Ru(CH2C(CH)CH2)(CO)3 adsorbed on Al-terminated RuAl(100) | rev-vdW-DF2 | nearest surface Al distance from adsorbate Ru 2.72 Å | nearest surface Al distance from adsorbate C 2.06 Å | longest ruthenium-carbon bond length in the adsorbate 2.24 Å | d_max(C-C) within the adsorbate 1.46 Å | longest carbon-oxygen bond length in the adsorbate 1.17 Å